First-principles data

formula	space group	theory	result
ordered Sc3In0.5Ga0.5	#123	r2SCAN	unscreened plasma energy of the conduction electrons 2.66 eV; lowest plasmon energy 13.25 eV; plasmonic FOM (−Re ε/Im ε) at 633 nm 0.40; αs (opaque sample) 44 %; luminous transmittance of a 10 nm thick film 37 %; width of the hyperbolic region 0.00 eV
Ba3TeO6	P21/c	r2SCAN	electron effective mass at 11° from c* 0.63 m0; effective mass of electrons along the crystallographic b axis 0.66 m0; electron effective mass at 11° from the a axis 0.71 m0
Y2Pd4CuP3	P-4m2	r2SCAN	ΔEf -0.91 eV atom⁻¹
SrSc5Al3	#193	r2SCAN	g(EF) 0.84 per eV per atom
NbIrCuIn	#216	r2SCAN	energy separation between the two highest valence bands 0.00 eV
LaCe2AcN4	#10	r2SCAN	number of 5d electrons per lanthanum atom in filled states 1.5; lanthanum 5d band centre (filled states only, Fermi level at zero) -2.41 eV; number of 4f electrons per lanthanum atom in filled states 0.2; lanthanum 4f band centre (filled states only, Fermi level at zero) -2.29 eV; number of 5d electrons per cerium atom in filled states 1.6; cerium 5d band centre (filled states only, Fermi level at zero) -2.68 eV
Ca5Ga	#123	r2SCAN	shear modulus μ 14.6 GPa; Young's modulus E 35.9 GPa; Poisson's ratio ν 0.23; crystallographic density Dx 2.05 g/cm^3; hydrostatic bulk modulus 21.9 GPa; elastic anisotropy index Aᵁ 1.1
FrZn4P3	#123	r2SCAN	closest Zn–P contact distance 2.40 angstrom; closest Fr–P contact distance 3.78 angstrom